wurtzite ZnO [P63mc], Pd on Zn's site, charge +1, spin 3/2, about C3v symmetry, nucleus: O with 3 Zn at 2.01 to 2.02 Å and 1 Pd at 2.03 Å, 2.03 Å from the atom with the most spin, mean of 3 alike
functional: r²SCAN on HSE06 geometries
remark: in a test radical the isotropic part was over 25% off the all-electron value
isotropic ¹⁷O hyperfine constant A_iso: -26.6 MHz
A_dip(¹⁷O) (A∥ = A_iso + 2A_dip): -10.6 MHz

HfO2 [Pca21], C on O's site next to Ti on Hf's site, charge +1, spin 1/2, on the O site with 3 Hf at a mean 2.10 Å, about C1 symmetry, nucleus: O with 2 Hf at 2.03 to 2.08 Å and 1 Ti at 2.17 Å, 2.78 Å from the atom with the most spin
functional: DD-PBE0 on HSE06 geometries
remark: this charge is never the stable one; the electron may be partly the host's own
isotropic ¹⁷O hyperfine constant A_iso: -7.17 MHz
A_dip(¹⁷O) (A∥ = A_iso + 2A_dip): -3.41 MHz
e²qQ/h for ¹⁷O: -1.80 MHz
Voronoi spin population of the atom: 0.023 electrons